Calculated properties

Within r2SCAN meta-GGA, monoclinic Cd8S3Se3Te2 (Pm, no. 6) is found to have a calculated widest gap in the density of states around EF of 0.873 eV and a calculated gap between the highest occupied and lowest unoccupied levels of 0.873 eV.
a monoclinic AlAu8Pd2(1 0 0) slab (C2/m, no. 12) (6.9-Å-thick slab) was studied in DFT (PBEsol), where its work function Φ equals 5.0 eV.
Within r2SCAN meta-GGA, rhombohedral BiCaO3 (R-3, no. 148) is found to have an atomic volume of 15 Å³/atom.
Within DFT-LDA, an orthorhombic Ca2GeZn3(1 1 0) slab (Pmc21, no. 26) (11.4-Å-thick slab) is found to have an electronic density of states near the Fermi level (within about 0.2 eV) of 0.457 states/eV per atom.
Within PBEsol+SOC, Er substituting for Sr in SrSiO3 (Pm-3m) (25% Er) (remark: doubtful) is found to have a cell spin magnetic moment of 2.215 μB, a maximum site-projected spin moment of 2.160 μB and a max. abs. orbital moment on a single atom of 2.640 μB.
orthorhombic MgNiSi (Pnma, no. 62) was studied in PET-OMat-S (machine-learned potential), where its formation energy equals -0.4 eV atom⁻¹.
A neutral germanium monovacancy (site 3 of 5) in trigonal Ge5Sn (P-3m1, no. 164) (Sn-rich case, periodic cell with 36 atoms) was studied in DFT (PBEsol) (remark: doubtful), where its formation energy equals 1.8 eV.
Within HSE06 hybrid DFT, an AlB2-type magnesium diboride(10-11) slab (P6/mmm, no. 191) (12.7-Å-thick slab) is found to have a work function Φ of 3.4 eV.
A two-dimensional structure of monoclinic Cu2S3Zr (P21/m, no. 11) (2-layer-thick film) was studied in MACE-MPA-0+D3(BJ) (machine-learned potential) (remark: doubtful: the cells may differ in a second way, such as a distortion that only some of them made, so their differences needn't come from the stated change), where its energy of cleavage equals 0.7 J m-2.
tetragonal Br5NiRb2 (I4mm, no. 107) was studied in MACE-MPA-0 (machine-learned potential), where its formation energy equals -1.2 eV atom⁻¹.
an orthorhombic O3VZn(0 1 0) slab (Cmcm, no. 63) (5.1-Å-thick slab) was studied in r²SCAN+rVV10, where its calculated band gap equals 1.1 eV.
Within r²SCAN+D3(BJ), an orthorhombic InRh2Y2(0 1 0) slab (Immm, no. 71) (11.6-Å-thick slab) is found to have a work function Φ of 3.7 eV.
an alpha-HgNa(0 0 1) slab (5.1-Å-thick slab) was studied in PET-OMat-S (machine-learned potential), where its surface formation energy equals 0.2 J m-2.
Within PET-MAD-S 1.6 (machine-learned potential), the (111) surface of UIr3 (Pm-3m) (6.9 Å film) is found to have a surface formation energy of 2.1 J m-2.
Substitutional tin on the vanadium site (12-fold site) in monoclinic LaOSe2V (C2/m, no. 12) (1 in every 6 substituted) was studied in r2SCAN meta-GGA, where its length of lattice vector a equals 11.97 Å, its b equals 3.898 Å, its c-axis length equals 8.456 Å, its mean distance between the dopant and its 2 nearest neighbours equals 2.143 Å and its change in average atomic volume equals 1.707 %.
Within DFT (PBEsol), a tetragonal La2Sb(1 0 0) slab (I4/mmm, no. 139) (9.1-Å-thick slab) is found to have a work function Φ of 2.9 eV.
Within HSE03+SOC, a tetragonal C2HfNTi2(1 1 0) slab (I4mm, no. 107) (6.6-Å-thick slab) is found to have a calculated band gap of 0.0 eV.
BaVRuO6 (P312) was studied in DFT (PBEsol) (remark: not the ground state), where its elastic stiffness coefficient c44 equals 32.85 GPa, its maximum site-projected spin moment equals 1.514 μB, its VRH Poisson's ratio equals 0.338, its polycrystalline longitudinal sound velocity equals 5.427 km s⁻¹, its polycrystalline transverse sound velocity equals 2.682 km s⁻¹ and its Debye temperature from elastic constants equals 370.6 K.
Within r2SCAN meta-GGA, cubic Co2ZnZr (Fm-3m, no. 225) is found to have a length of lattice vector a of 5.982 Å.
a rhombohedral Fe2Sb3(10-11) slab (R-3c, no. 167) (10.4-Å-thick slab) was studied in AM05, where its work function Φ equals 4.3 eV.
a rhombohedral AuBa2P(11-20) slab (R-3m, no. 166) (9.3-Å-thick slab) was studied in HSEsol+SOC (remark: doubtful: it includes the strain energy of another functional's geometry), where its surface formation energy equals 0.6 J m-2.
Within HISS+SOC, the (11-20) surface of ZrTa2SiC4 (P3m1) (8.4 Å film) (remark: doubtful: this k-mesh is coarse for a metal) is found to have a work function Φ of 3.5 eV.
Within HSE06 hybrid DFT, orthorhombic C2NbW (Imm2, no. 44) (remark: doubtful: it includes the strain energy of another functional's geometry) is found to have a formation energy referenced to the P-6m2 phases of WC and NbC of 21.84 meV per atom.
In substituting for Cd (site 2 of 3) in Cd3Zn3Se5Te (Cm) (1 in 9) was studied in r²SCAN+rVV10+SOC (remark: doubtful: it includes the strain energy of another functional's geometry), where its ΔE_sub equals 1.2 eV.